| compound | symmetry | case | theory | result |
|---|---|---|---|---|
| orthorhombic K2PdF3Cl | #38 | Ag atom occupying a Pd lattice site, 1 in 4 | hybrid DFT (HSE06) | substitutional energy 1.22 eV |
| tetragonal yttrium zinc rhodium germanide (YZnRhGe2) | #119 | - | HSE12s | average DOS within approximately ±0.2 eV of the Fermi level 0.292 states/eV per atom |
| monoclinic MgZn2InGaO6 | #6 | - | MACE-MPA-0+D3(BJ) (machine-learned potential) | mean atomic volume 12.1 A^3/atom |
| orthorhombic intermetallic Mg4La2PtCu | #38 | - | OFR2 | heat of formation -0.45 eV per atom |